Computed values

Task: estimate the DFT-PBEsol result for rhombohedral Al4Ni3Ag (space group R-3m) (remark: doubtful: it includes the strain energy of another functional's geometry).
Answer: ΔE_mix vs. R-3m AlAg and R-3m AlNi 54.03 meV atom⁻¹